PdPtSe₃S in #8 | TPSS (remark: doubtful: it includes the strain energy of another functional's geometry) | mixing enthalpy with respect to C2/m PtPdS₄ and C2/m PtPdSe₄ 2.301 meV per atom